{"compound": "amorphous Al2O3 with 7.2 OH per nm²", "system": "surface Al atom (bonded to 5 O, and to N of the adsorbate; 1.8 Å below the adsorbate-free surface's top heavy atom) beside intact adsorbed SiH2(NMe2)2, coverage 0.90 per nm²", "method": "r²SCAN+rVV10", "remark": "one small patch, and a learned potential made the glass; the surface is metastable, as it has a lower form", "min. Al-O bond distance [Å]": 1.83, "d_max(Al–O) [Å]": 2.22, "surface–adsorbate Al–N bond length [Å]": 2.08}